pristine Ru(0001) compared with an amorphous Si3N4 surface carrying 4.3 NH2 and 4.3 NH groups per nm², initial uptake of bis(2,4-dimethylpentadienyl)ruthenium after the inhibitor bis(dimethylamino)dimethylsilane (100 Pa; a layer with a one-molecule gap in each cell wherever it stays), partial pressure of the precursor: 10 Pa
functional: transition-state theory on r²SCAN+rVV10 (no better than guessing on published processes)
remark: this method missed its lab check on sticking probabilities; first steps on ideal surfaces, not a film's selectivity; one patch of a glass that a learned potential made; the slab has a lower form; this approach missed its lab check on selectivity; uptake on Ru(0001) may be too high
log10 of the relative uptake rate on Ru(0001) versus Si3N4 at 150 °C: 13.4
log10 of the relative uptake rate on Ru(0001) versus Si3N4 at 250 °C: 10.5
log10 of the relative uptake rate on Ru(0001) versus Si3N4 at 350 °C: 8.7